DFT results

orthorhombic Mg₈Ag₂In (space group #44), (010) face, 21.3 Å thin film by DFT (LDA) -> electron work function 3.35 eV
tetragonal Pd₂AgGa (space group #123) by PET-OMat-S (machine-learned potential) -> bulk modulus 122 GPa
CuC₄N₂H₄Cl₂, atomically thin sheet by DFT (r2SCAN) -> CBM depth below vacuum 4.63 eV
trigonal Cu₃Ru₃Nb₂ (space group #164) by DFT (r2SCAN) -> ΔHf -0.11 eV atom⁻¹
cubic MgO₂ (space group #205), (110) face, 3.4 Å thin film by mBEEF -> E_vac − E_VBM 6.39 eV
monoclinic CsAgS₃ (space group #15) by r²SCAN+D3(BJ) -> ΔHf -0.61 eV atom⁻¹
monoclinic Sn₈Ge₄PbSi₃ (space group #6) by PET-OMat-S (machine-learned potential) -> V/N 30.4 Å3/atom
B2 ScAg (space group Pm-3m) by r²SCAN+rVV10 -> theoretical bandgap energy 0.00 eV
tetragonal Nb₂TiMoC₄ (space group #119), (100) face, 11.0 Å thin film by hybrid DFT (HSE06) -> theoretical bandgap energy 0.00 eV
monoclinic Mn₄FeNi₅ (space group #12) by hybrid DFT (HSE06) (remark: doubtful: it includes the strain energy of another functional's geometry) -> ΔHf -0.30 eV atom⁻¹
rhombohedral CoNi₃Cu₄ (space group #160), (11-20) face, 6.2 Å thin film by DFT (PBEsol) -> electron work function 4.61 eV
Rh₂Ge, film, in (100) orientation,, thickness ≈ 11 Å by DFT (r2SCAN) -> density of states within about 0.2 eV of the Fermi energy 0.808 states/eV per atom
Nb2AsP (space group C2), neutral As vacancy (site 2 of 2), 36-atom cell by DFT (r2SCAN) -> theoretical occupied-unoccupied gap 0.000 eV
monoclinic Mo₅S₃Se₇ (space group #8), atomically thin sheet, N = 2 layers by DFT (LDA) -> harmonic mean of the directional hole effective masses 1.154 m_e
RhCu2Al3 (space group P4/mmm) by r²SCAN+SOC -> density of states within about 0.4 eV of the Fermi energy 0.312 states/eV per atom
SrLaCu2Sb2 (space group P-3m1), Ca substituting for La, 1 in 4 by BLYP (remark: doubtful: it includes the strain energy of another functional's geometry) -> substitution energy 0.20 eV